Computed values

Task: estimate the SevenNet-l3i5 (machine-learned potential) result for orthorhombic Bi4O4S3 [Amm2, No. 38].
Answer: bulk modulus K 75 GPa

Task: estimate the DFT (PBEsol) result for tetragonal FeMn2Sn [P4/mmm, No. 123].
Answer: bulk modulus K 168 GPa

Task: estimate the PET-MAD-S 1.6 (machine-learned potential) result for cubic Nb3W [Fm-3m, No. 225].
Answer: bulk modulus K 140 GPa

Q: What does DFT (PBEsol) give for monoclinic ordered Cs0.5K0.5TlO [Cm, No. 8]?
A: The bulk modulus K is 20 GPa.

Task: estimate the PET-OMat-S (machine-learned potential) result for Pd2Ga3 [P-3m1].
Answer: bulk modulus K 98 GPa

Q: What does DFT (PBEsol) give for hexagonal CdLaMg2P3 [P63/mmc, No. 194]?
A: The bulk modulus K is 65 GPa.

Task: estimate the DFT (PBEsol) result for TaNb3Au6 [Amm2].
Answer: bulk modulus K 195 GPa

Q: What does DFT (PBEsol) give for tetragonal GaPt2SbZr2 [I-42d, No. 122]?
A: The bulk modulus K is 148 GPa.

Task: estimate the MACE-MPA-0 (machine-learned potential) result for tetragonal CoCu2InSn8 [I4/mmm, No. 139].
Answer: bulk modulus K 59 GPa

Q: What does DFT (PBEsol) give for NbTaCN [P31m]?
A: The bulk modulus K is 290 GPa.

Task: estimate the rVV10 result for triclinic PtS2SeSnTe [P1, No. 1].
Answer: bulk modulus K 39 GPa

Task: estimate the DFT (PBEsol) result for orthorhombic AgCu4Pt4Ti [Pmmm, No. 47].
Answer: bulk modulus K 202 GPa

Task: estimate the DFT-LDA result for tetragonal ScSnTe [P4/nmm, No. 129].
Answer: bulk modulus K 72 GPa

Task: estimate the DFT (PBEsol) result for tetragonal Br2Fe2OS2Sr2 [I4/mmm, No. 139].
Answer: bulk modulus K 64 GPa

Q: What does DFT (PBEsol) give for tetragonal YTaO4 (yttrium tantalate) [I41/amd, No. 141]?
A: The bulk modulus K is 138 GPa.

Q: What does DFT-LDA give for Pb4Se2STe [Cmmm]?
A: The bulk modulus K is 58 GPa.

Q: What does DFT (PBEsol) give for trigonal CN3VW3 [P3m1, No. 156]?
A: The bulk modulus K is 385 GPa.

Q: What does DFT (PBEsol) give for rhombohedral Br6NiSr [R-3m, No. 166]?
A: The bulk modulus K is 17 GPa.

Task: estimate the PET-OMat-S (machine-learned potential) result for tetragonal AgH3Na [I4/mmm, No. 139].
Answer: bulk modulus K 58 GPa

Q: What does MACE-MPA-0 (machine-learned potential) give for triclinic ordered ScIn0.75Ga0.25O3 [P-1, No. 2]?
A: The bulk modulus K is 147 GPa.

Task: estimate the DFT (PBEsol) result for trigonal AlAs2Ga2Sb [P3m1, No. 156].
Answer: bulk modulus K 61 GPa

Q: What does MACE-MPA-0 (machine-learned potential) give for tetragonal GeS4V [I41md, No. 109]?
A: The bulk modulus K is 66 GPa.

Q: What does DFT (PBEsol) give for tetragonal ordered LiGa0.5Al0.5O2 [I-4, No. 82]?
A: The bulk modulus K is 96 GPa.

Task: estimate the MACE-MPA-0 (machine-learned potential) result for triclinic GaInS3TeZn [P1, No. 1].
Answer: bulk modulus K 40 GPa